Simulation summary

Zr4CdGa (I422), +1% uniaxial strain along [110] | MACE-MPA-0 (machine-learned potential) (remark: without LO-TO splitting) | highest Γ-point phonon frequency 176 1/cm
AsOF (P-1), at 4 GPa | rVV10 (remark: without LO-TO splitting) | highest Γ-point phonon frequency 631 1/cm
ordered AlAs0.2Sb0.8 (R3m), -1.6% biaxial strain in the (0001) plane | PBEsol (remark: without LO-TO splitting) | highest Γ-point phonon frequency 359 1/cm
Tl2Ga2Se3Te (R3m) | rVV10 (remark: without LO-TO splitting) | highest Γ-point phonon frequency 259 1/cm
Ni2Ga2Al (P-3m1), +1% biaxial strain in the (0001) plane | r2SCAN (remark: without LO-TO splitting) | highest Γ-point phonon frequency 346 1/cm
NbIrCo2 (P4/mmm), +1.6% biaxial strain in the (110) plane | r2SCAN (remark: without LO-TO splitting) | highest Γ-point phonon frequency 233 1/cm
PbCd2Se3 (P3m1) | PET-OMAD-S (machine-learned potential) (remark: without LO-TO splitting) | highest Γ-point phonon frequency 191 1/cm
Mo3IrAgAl3 (P3m1) | PBEsol (remark: without LO-TO splitting) | highest Γ-point phonon frequency 341 1/cm
LuIrF6 (R-3) | PBEsol (remark: without LO-TO splitting) | highest Γ-point phonon frequency 640 1/cm
Na2Hg2TeSe (C2/m) | PBEsol (remark: without LO-TO splitting) | highest Γ-point phonon frequency 221 1/cm
RbCsSc2S4 (P-6m2) | PBEsol (remark: without LO-TO splitting) | highest Γ-point phonon frequency 359 1/cm
open-framework silicon (Si24), -1.6% uniaxial strain along [010] | GFN1-xTB (tight binding) (remark: without LO-TO splitting) | highest Γ-point phonon frequency 491 1/cm [lab value: unstrained Si (diamond, Fd-3m): highest zone-centre phonon 15.56 THz (Raman spectroscopy)]